First-principles data

Q: What does ωB97M-V//ωB97X-D3(BJ) give for the gas-phase dissociation SnCl3(OMe)⁻ → SnCl2(OMe)⁻ + Cl (remark: not checked against measurements)?
A: The dissociation energy D_0 is 1.99 eV.

Task: estimate the ωB97M-V//ωB97X-D3(BJ) result for the gas-phase dissociation InFI2⁺ → InFI + I⁺ (remark: not checked against measurements).
Answer: dissociation energy D_0 3.04 eV

Q: What does ωB97M-V//ωB97X-D3(BJ) give for the gas-phase dissociation SnCl4(thf)⁺ (in loosely held pieces) → SnCl3(thf)⁺ + Cl (thf: tetrahydrofuran) (remark: not checked against measurements)?
A: The dissociation energy D_0 is 0.74 eV.

Task: estimate the ωB97M-V//ωB97X-D3(BJ) result for the breakup of the free WF$_{5}$(SH)⁻ ion into separated WF$_{5}$ and SH⁻ fragments (remark: not checked against measurements).
Answer: dissociation energy D_0 3.33 eV

Task: estimate the ωB97M-V//ωB97X-D3(BJ) result for the gas-phase dissociation c-C4H6F2⁺ → C4H6F⁺ (SMILES F[C]1CCC1) + F (parent molecule: 1,1-difluorocyclobutane) (remark: not checked against measurements).
Answer: dissociation energy D_0 2.14 eV

Task: estimate the ωB97M-V//ωB97X-D3(BJ) result for the gas-phase dissociation SnMeI⁺ → SnI⁺ + CH3 (remark: not checked against measurements).
Answer: dissociation energy D_0 1.06 eV

Task: estimate the ωB97M-V//ωB97X-D3(BJ) result for the gas-phase dissociation nBuSH⁺ → CH3CH2CH2CH2S⁺ (rearranged) + H (parent molecule: 1-butanethiol) (remark: not checked against measurements).
Answer: dissociation energy D_0 0.83 eV

Q: What does ωB97M-V//ωB97X-D3(BJ) give for cleavage of free P(NH$_{2}$)$_{3}$⁺ into P(NH$_{2}$)$_{2}$ and NH$_{2}$ with the charge remaining on P(NH$_{2}$)$_{2}$ (remark: not checked against measurements)?
A: The dissociation energy D_0 is 1.93 eV.

Q: What does ωB97M-V//ωB97X-D3(BJ) give for the gas-phase dissociation ZrFCl3⁺ → ZrFCl2 + Cl⁺ (remark: not checked against measurements)?
A: The dissociation energy D_0 is 6.55 eV.

Q: What does ωB97M-V//ωB97X-D3(BJ) give for the gas-phase Cl-loss channel [IrFCl$_{2}$]⁺ → [IrFCl]⁺ + Cl (remark: not checked against measurements; a ground state's spin is unsure)?
A: The dissociation energy D_0 is 2.76 eV.

Q: What does ωB97M-V//ωB97X-D3(BJ) give for the gas-phase H-loss channel [CHFCl]⁺ → [CFCl]⁺ + H (remark: not checked against measurements)?
A: The dissociation energy D_0 is 4.95 eV.

Q: What does ωB97M-V//ωB97X-D3(BJ) give for the unimolecular decomposition TiF$_{2}$Cl$_{2}$⁻ → F + TiFCl$_{2}$⁻ in vacuum (remark: not checked against measurements; unsure, as CCSD(T) disagrees)?
A: The dissociation energy D_0 is 6.15 eV.

Task: estimate the ωB97M-V//ωB97X-D3(BJ) result for the unimolecular decomposition MnO$_{2}$F⁻ → F + MnO$_{2}$⁻ in vacuum (remark: not checked against measurements; unsure, as CCSD(T) disagrees; the double hybrid and the other functionals disagree; a ground state's spin is unsure).
Answer: dissociation energy D_0 5.20 eV

Q: What does ωB97M-V//ωB97X-D3(BJ) give for the gas-phase dissociation Ta(OEt)5⁻ → Ta(OEt)4 + OEt⁻ (remark: not checked against measurements; the ion is at best metastable)?
A: The dissociation energy D_0 is 2.82 eV.

Q: What does ωB97M-V//ωB97X-D3(BJ) give for Br⁺ elimination from SnBr$_{2}$I⁺ in vacuum to yield SnBrI (remark: not checked against measurements)?
A: The dissociation energy D_0 is 5.12 eV.

Q: What does ωB97M-V//ωB97X-D3(BJ) give for the gas-phase dissociation Ti(NH2)2(NMe2)⁻ → Ti(NH2)(NMe2)⁻ + NH2 (remark: not checked against measurements; a ground state's spin is unsure; spin-contaminated; the ion is at best metastable)?
A: The dissociation energy D_0 is 3.63 eV.

Q: What does ωB97M-V//ωB97X-D3(BJ) give for the breakup of the free La(NH$_{2}$)$_{3}$⁻ ion into separated La(NH$_{2}$)$_{2}$ and NH$_{2}$⁻ fragments (remark: not checked against measurements)?
A: The dissociation energy D_0 is 3.57 eV.

Q: What does ωB97M-V//ωB97X-D3(BJ) give for the gas-phase dissociation RuI(CO)⁺ → Ru(CO)⁺ + I (remark: not checked against measurements)?
A: The dissociation energy D_0 is 1.67 eV.

Task: estimate the ωB97M-V//ωB97X-D3(BJ) result for the gas-phase dissociation IrCl2Br2⁺ → IrClBr2 + Cl⁺ (remark: not checked against measurements).
Answer: dissociation energy D_0 6.00 eV

Task: estimate the ωB97M-V//ωB97X-D3(BJ) result for the gas-phase dissociation CF2=CFCH=CH2⁺ → CH2CHCCF2 + F⁺ (parent molecule: 1,1,2-trifluoro-1,3-butadiene) (remark: not checked against measurements).
Answer: dissociation energy D_0 13.52 eV

Q: What does ωB97M-V//ωB97X-D3(BJ) give for the gas-phase dissociation SnMe2(NH2)2⁺ → SnMe(NH2)2⁺ + CH3 (remark: not checked against measurements)?
A: The dissociation energy D_0 is 1.05 eV.

Q: What does ωB97M-V//ωB97X-D3(BJ) give for the gas-phase reaction IrFCl3⁻ → IrCl3 + F⁻ (remark: not checked against measurements)?
A: The dissociation energy D_0 is 4.41 eV.

Q: What does ωB97M-V//ωB97X-D3(BJ) give for the gas-phase dissociation CoCp(NH3)⁺ → CoCp + NH3⁺ (remark: not checked against measurements)?
A: The dissociation energy D_0 is 5.64 eV.

Task: estimate the ωB97M-V//ωB97X-D3(BJ) result for the gas-phase dissociation B(NCO)3⁻ → B(NCO)2 + NCO⁻ (remark: not checked against measurements).
Answer: dissociation energy D_0 2.72 eV